First-principles data

compound; case; method; remark; ΔH(298 K) relative to separated reactants [kJ/mol]
prereaction complex for the addition WO2Cl2(g) + HCHO(g) → W(HCOO)(OH)Cl2(g); singlet; PBE0-D3(BJ)//ωB97X-D3(BJ); "not checked against measurements; strong spin-orbit coupling is left out"; -37.2
intermediate of the gas-phase ligand exchange Hf(N(CH3)2)4 + AlH3 → HfH(N(CH3)2)3 + AlH2(N(CH3)2); singlet, with both the old and the new bonds; r2SCAN-D4//ωB97X-D3(BJ); not checked against measurements; -169.0